[r²SCAN+rVV10] Cs2Hg2MgTe4 (space group C2/c, No. 15): shear modulus G = 9 GPa, Young's modulus = 24 GPa
[PBEsol] Rh2Te (space group Pnma, No. 62): K0 = 182 GPa
[strained cells' stresses (r²SCAN)] As3PSn3 (space group I213, No. 199), temperature: 900, bands: hse06, carriers: holes, doping: 19: input longitudinal modulus for the AMSET calculation = 79 GPa
[r2SCAN] H3LiYb (space group Pnma, No. 62): mass per unit volume = 6.10 g cm⁻³, cohesive energy Ec = 2.69 eV atom⁻¹